First-principles data

| crystal | space group | method | Voigt–Reuss–Hill shear modulus [GPa] | E_VRH [GPa] | ν (Hill average) | longitudinal wave speed cL in a polycrystal [km s⁻¹] | S-wave velocity of the polycrystalline material [km s⁻¹] | elastic Debye temperature θD [K] |
|---|---|---|---|---|---|---|---|---|
| Ba2AgO3 | Immm | MACE-MPA-0 (machine-learned potential) | 34.47 | 89.42 | 0.297 | 4.360 | 2.343 | 292.0 |
| KGe2H3O5 | P1 | MACE-MPA-0 (machine-learned potential) | 16.31 | 42.46 | 0.302 | 4.644 | 2.473 | 332.5 |